DFT results

2H-MoTe2 (P63/mmc) with V on 4.17% of the Mo sites (5.4×10²⁰ cm⁻³), bulk layered crystal, periodic array of neutral dopants, at the undoped r2SCAN+rVV10 lattice, site symmetry -6m2 by r2SCAN+rVV10 (remark: not checked against measurements) -> mean radius R$_{1}$ of the first coordination shell of V 2.685 Å, V offset from the regular lattice position 0.00 Å, average distance from the original host atom to its nearest neighbors before substitution 2.722 Å